r²SCAN gives Mo substituting for Te in InSiTe3 in P-31m (1 in 18) (remark: doubtful: it includes the strain energy of another functional's geometry) a substitutional energy of 3.41 eV.
HISS gives the (100) Sr4Sb2N surface in No. 139 (12.6 Å thin film) (remark: doubtful: it includes the strain energy of another functional's geometry) a specific surface energy of 0.63 J m-2.
r²SCAN gives ZnMg3Ba4Ge4 in No. 44 a DOS within ~0.4 eV of EF of 0.190 states/eV per atom and a mixing energy relative to BaZnGe and BaMgGe in the P63/mmc structure of 10.96 meV atom⁻¹.
GGA-PBEsol predicts that the (010) surface of PuCoC2 in Amm2 (9.0 Å film) (remark: doubtful) has a net spin moment of 1.22 μB per atom.
MACE-MPA-0 (machine-learned potential) predicts that the (010) CoFeSi surface in No. 62 (5.6 Å thin film) has a specific surface energy of 2.36 J m-2.
HSE06 gives ruthenium at the iron position in Fe2NaK3O8 in No. 164 (substitution level 1/6) a calculated gap between the highest occupied and lowest unoccupied levels of 2.062 eV, a M_tot per cell of 12 μ_B and a largest on-site spin moment of 1.484 μ_B.
r²SCAN predicts that Ti2TaC3 in No. 164 has an a-axis length of 3.100 Å, a lattice parameter c of 7.560 Å, a ρ of 8.253 g/cm^3, a mean nearest-neighbour distance of 2.183 Å and a min. internuclear distance of 2.169 Å.
r2SCAN+D3(BJ) predicts that a neutral sulfur monovacancy (site 3 of 4) in NbMo2TiS8 in No. 44 (calculated in a cell of 24 atoms) has an average displacement of first-nearest-neighbor atoms away from the defect site of -0.012 Å and a greatest distance moved by any host atom of 0.072 Å.
GGA-PBEsol gives HgZn2S3 in R3m a calculated direct gap Eg,dir of 0.692 eV.
optB88-vdW gives platinum at the palladium position (site 1 of 2) in PdCoFe2 in No. 123 (16.7% Pt substitution) a DOS within ~0.4 eV of EF of 0.887 states/eV per atom, a spin polarisation near the Fermi level of -60.38 %, a M_tot per cell of 45.3 μ_B and a largest on-site spin moment of 2.902 μ_B.
mBEEF gives Ga2GeS in No. 122 a harmonic average of the effective mass of holes over crystal directions of 0.236 m₀.
BEEF-vdW predicts that MoNbSe4 in No. 51 has a ΔEf of -0.72 eV atom⁻¹.
HISS+SOC gives Hg3S2Se in No. 36 a calculated direct gap Eg,dir of 0.583 eV.
r2SCAN+D3(BJ) predicts that ordered Zr0.75Ti0.25Se2 in No. 164 has a ΔEf of -1.50 eV atom⁻¹.
HSE06 gives the (100) surface of Sr2CuOsO6 in I4/m (8.0 Å film) (remark: doubtful: it includes the strain energy of another functional's geometry) a specific surface energy of 0.91 J m-2.
r2SCAN+D3(BJ)-ATM predicts that the (101) surface of tetragonal scheelite BiVO4 in I41/a (4.7 Å film) has a specific surface energy of 0.43 J m-2.
rVV10 gives a neutral selenium monovacancy (site 3 of 7) in Sn2Ti2SSe7 in No. 156 (calculated in a cell of 36 atoms) a DOS within ~0.4 eV of EF of 0.393 states/eV per atom.
BEEF-vdW gives lead at the bismuth position in BiZr2As in No. 194 (substitution level 1/8) (remark: doubtful: it includes the strain energy of another functional's geometry) a substitutional energy of 0.74 eV.
PET-MAD-S 1.6 (machine-learned potential) predicts that Hf2AgLiSc2Se8 in No. 44 has a shear modulus (VRH average) of 20.30 GPa, a VRH-averaged elastic modulus E of 54.20 GPa, a maximum zone-centre vibrational frequency of the computational cell of 337.4 cm^-1, a mixing energy relative to ScLiHfSe4 and ScAgHfSe4 in the Imma structure of 0.299 meV atom⁻¹, a polycrystalline Poisson's ratio ν (Hill average) of 0.335 and a polycrystalline longitudinal elastic wave velocity vl of 3.773 km s⁻¹.
PBEsol+SOC gives the (10-10) NiPtCo2Fe2 surface in No. 164 (3.5 Å thin film) a vacuum work function of 4.28 eV.
r2SCAN-L predicts that mercury at the aluminum position in Heusler AlCu2Ti (substitution level 1/8) has a DOS within ~0.4 eV of EF of 0.432 states/eV per atom.
LDA gives the (001) rock-salt neptunium arsenide surface (11.4 Å thin film) a vacuum work function of 3.99 eV.
LDA predicts that the (110) AlGaFe surface in No. 107 (10.7 Å thin film) has a net spin moment of 0.36 μB per atom.
HSE12 gives neutral vanadium on the aluminum site in AlFeMnMoV in No. 160 (calculated in a cell of 35 atoms) a DOS within ~0.4 eV of EF of 0.349 states/eV per atom.
r2SCAN+rVV10 gives tantalum at the vanadium position in VNiO4 in No. 74 (substitution level 1/6) a M_tot per cell of 6 μ_B and a largest on-site spin moment of 0.882 μ_B.
LAK predicts that barium at the strontium position in strontium stannate in No. 74 (25% Ba substitution) has a median optical excitation energy of 9.585 eV.
HISS predicts that LuYO3 in No. 148 (remark: doubtful) has a harmonic average of the effective mass of holes over crystal directions of 1.705 m₀.
HSE06 predicts that a neutral molybdenum monovacancy in MoNb4CN4 in No. 156 (calculated in a cell of 40 atoms) has a DOS within ~0.4 eV of EF of 0.217 states/eV per atom.
SOGGA gives the (100) RhMnBaP2 surface in No. 119 (7.8 Å thin film) (remark: doubtful: it includes the strain energy of another functional's geometry) a specific surface energy of 1.45 J m-2.
GGA-PBEsol predicts that niobium at the vanadium position (next to 8 Pd and 4 V) in Pd5V3 in No. 65 (substitution level 1/12) has a DOS within ~0.4 eV of EF of 1.086 states/eV per atom.
LDA gives phosphorus at the oxygen position in iridium dioxide in No. 205 (substitution level 1/16) a DOS within ~0.4 eV of EF of 0.593 states/eV per atom.
HSE06 gives a neutral selenium monovacancy in ordered MgSe0.5Te0.5 in No. 160 (calculated in a cell of 52 atoms) a calculated largest energy gap near the Fermi level of 2.120 eV and a calculated gap between the highest occupied and lowest unoccupied levels of 2.120 eV.